First-principles data

Formula	Case	Theory	Remark	Harmonic frequency ω [cm^-1]
amorphous SiO2 with 4.1 OH per nm²	gain peak (mostly the C-H stretch of CH3 bonded to N) in the infrared difference spectrum (after less before, reacting groups only, field normal to the surface, 20 cm-1 line width) of the step O-H* + SiMe2(NMe2)2 → O-SiMe(NMe2)2* + CH4, 1.5 nm² cell	r2SCAN+rVV10	such values missed their lab check in r2SCAN+rVV10; one small patch, and a learned potential made the glass; the product may have lower forms	3042
otherwise H-covered Si(001)-2×1	gain peak (mostly the Ge-H stretch of GeH bonded to Ge and two Si) in the infrared difference spectrum (after less before, reacting groups only, field normal to the surface, 20 cm-1 line width) of the step Cl* + H* → HCl(g) (with one atom from each of two neighbouring top atoms that aren't dimerised (GeH-Cl and GeH-H); each site atom also has an outer H), 2.4 nm² cell	r2SCAN+rVV10	the product may have lower forms	2077